DFT results

At the r²SCAN level, Cs2Ni3Sb4 (Cmcm) shows a net magnetization of 0.00 Bohr magnetons per atom.